Calculated properties

With DD-PBE0, we obtain for H interstitial in 3:2:1 (In:Ga:Zn) amorphous In-Ga-Zn oxide (174-atom sample no. 2, Fermi level at the conduction band minimum, against ½H2) (remark: a learned potential made the glass; not checked against measurements; includes a lasting rearrangement of the glass) a defect formation energy at the lowest-energy site (q = -1, OH beside two trapped electrons) of -0.79 eV.